compound  space group  case  theory  remark  isotropic hyperfine constant a of yttrium-89 [MHz]  axial component b of the ⁸⁹Y hyperfine tensor (where A∥ = a + 2b) [MHz]
corundum (Al₂O₃)  -  Y dopant on an Al site complexed with a Si dopant on an Al site (Y_Al–Si_Al), charge 0, spin 1/2, about C3 symmetry, nucleus: Y with 6 O at 2.14 to 2.17 Å, part of the defect, 2.78 Å from the atom with the most spin  PBEsol on HSE06 geometries  this charge is never the stable one; the isotropic part lacks core polarization  -3.80  -1.31
cubic Y₂O₃  -  Ca dopant on an Y site complexed with an Al dopant on an Y site (Ca_Y–Al_Y), charge 0, spin 1/2, on the Y site with 6 O at a mean 2.28 Å and the Y site with 6 O at a mean 2.28 Å, about C1 symmetry, nucleus: Y with 6 O at 2.23 to 2.38 Å, 2.28 Å from the atom with the most spin  r2SCAN on HSE06 geometries  a lower, rearranged state exists; the isotropic part lacks core polarization  6.75  0.07
monoclinic HfO2  P21/c  Si on Hf's site next to Y on Hf's site, charge 0, spin 1/2, about C1 symmetry, nucleus: Y with 7 O at 2.14 to 2.77 Å, part of the defect, 4.58 Å from the atom with the most spin  r2SCAN on HSE06 geometries  a lower, rearranged state exists; the isotropic part lacks core polarization  -3.31  -0.88
hexagonal GeO₂  -  Y dopant on a Ge site complexed with a F dopant on an O site (Y_Ge–F_O), charge -1, spin 1/2, about C1 symmetry, nucleus: Y with 3 O at 2.06 to 2.09 Å and 1 F at 2.16 Å, part of the defect, 3.11 Å from the atom with the most spin  HSE06 hybrid DFT  this charge is never the stable one; the isotropic part lacks core polarization  -22.6  -2.78
AlN  -  Y dopant on an Al site complexed with a B dopant on an Al site (Y_Al–B_Al), charge +1, spin 1/2, about Cs symmetry, nucleus: Y with 5 N at 2.15 to 2.96 Å, part of the defect, 2.96 Å from the atom with the most spin  HSE06 hybrid DFT  the isotropic part lacks core polarization  1.21  -0.47